First-principles data

## InN3Sc2 (space group P4/mmm), +4.5% strain applied along the [001] axis
PBEsol results
strain-induced change in total energy: 16.94 meV atom⁻¹
uniaxial stress (+ tensile, − compressive): 9.622 GPa

## ordered KTa0.5Nb0.5O3 (space group R3m), (0001) in-plane biaxial strain of -2.25%, no out-of-plane cell relaxation
LDA results
strain-induced change in total energy: 18.99 meV atom⁻¹
⟨σ_∥⟩ (tension positive): -11.12 GPa

## GaSb3Se4Te2, nanosheet, +1% in-plane biaxial strain
PET-MAD-S 1.6 (machine-learned potential) results
strain-induced change in total energy: 0.895 meV atom⁻¹
avg. in-plane σ_2D (tension > 0): 0.527 N/m

## ordered BaZr0.5Ti0.5O3 (space group Fm-3m), +1% [001] uniaxial strain, lateral dimensions fixed
optB88-vdW results
remark: doubtful: it includes the strain energy of another functional's geometry
strain-induced change in total energy: -4.389 meV atom⁻¹

## rock-salt LaAs (space group Fm-3m), +4.5% biaxial strain in the (001) plane
SevenNet-l3i5 (machine-learned potential) results
strain-induced change in total energy: 50.42 meV atom⁻¹
⟨σ_∥⟩ (tension positive): 5.491 GPa

## monoclinic O2Zr (space group P2_1/c), (001)-plane biaxial strain: +1%
PET-OMat-S (machine-learned potential) results
strain-induced change in total energy: 2.610 meV atom⁻¹
⟨σ_∥⟩ (tension positive): 3.446 GPa

## Pt2SnSi (space group Pmn21), +1% biaxial strain in the (001) plane
PET-OMAD-S (machine-learned potential) results
strain-induced change in total energy: 2.128 meV atom⁻¹
⟨σ_∥⟩ (tension positive): 1.963 GPa

## BMg2O6V (space group R3), -4.5% [11-20] uniaxial strain, lateral dimensions fixed
PET-MAD-S 1.6 (machine-learned potential) results
strain-induced change in total energy: 19.88 meV atom⁻¹
uniaxial stress (+ tensile, − compressive): -15.65 GPa